PBEsol predicts that K2Ca2BiAs in P4mm has an average electron effective mass of 0.19 m_0.
r²SCAN+SOC predicts that CsYCdCl6 in P312 has an average electron effective mass of 0.83 m_0.
TASK predicts that Mg<sub>2</sub>PbSiPAs<sub>3</sub> in P1 has an average electron effective mass of 0.37 m_0.
AM05 gives BaAg2SnS3Se in P1 an average electron effective mass of 0.27 m_0.
HSE06 predicts that Cs2MgSiTe4 in I-42m has an average electron effective mass of 0.48 m_0.
LDA predicts that SnZnS<sub>2</sub> in R3m has an average electron effective mass of 0.40 m_0.
TASK predicts that MgTl2Cl4 in C2/m has an average electron effective mass of 0.85 m_0.
PBEsol predicts that CaBiAsO<sub>6</sub> in P312 has an average electron effective mass of 0.42 m_0.
TASK predicts that RbSnP in P3m1 has an average electron effective mass of 0.19 m_0.
HSE06 gives MgLu<sub>2</sub>SiO<sub>6</sub> in R-3 an average electron effective mass of 0.40 m_0.
HSE12 gives Sn3Si5 in I-42m an average electron effective mass of 0.26 m_0.
r²SCAN+D3(BJ) predicts that As<sub>2</sub>SSe<sub>2</sub> in R-3m has an average electron effective mass of 0.15 m_0.
PBEsol predicts that CsRbAgSb in P21/m (remark: doubtful) has an average electron effective mass of 0.42 m_0.
r2SCAN predicts that MgCd<sub>4</sub>ZnO<sub>6</sub> in Pm has an average electron effective mass of 0.23 m_0.
r2SCAN gives wolframite-type GaTaO<sub>4</sub> in P2/c an average electron effective mass of 0.92 m_0.
vdW-DF3-opt2 predicts that Cd<sub>2</sub>YPO<sub>6</sub> in R-3 has an average electron effective mass of 0.34 m_0.
TASK gives ScAgZrS<sub>4</sub> in Imma an average electron effective mass of 0.41 m_0.
r2SCAN predicts that AlSn<sub>3</sub>C<sub>3</sub>N in Pm has an average electron effective mass of 0.16 m_0.
r2SCAN predicts that BeGa<sub>2</sub>SiN<sub>4</sub> in I-42m has an average electron effective mass of 0.34 m_0.
PBEsol+D3 gives Cs3SbF6 in R3 (remark: doubtful) an average electron effective mass of 2.00 m_0.
LDA predicts that MgZn3Se4 in P-43m has an average electron effective mass of 0.11 m_0.
TASK gives Cd<sub>5</sub>MgS<sub>4</sub>TeSe in Pm an average electron effective mass of 0.22 m_0.
PBEsol gives CaGaInS<sub>4</sub> in P4/nbm an average electron effective mass of 0.39 m_0.
r2SCAN gives ZnCd<sub>5</sub>S<sub>4</sub>Se<sub>2</sub> in Cm an average electron effective mass of 0.14 m_0.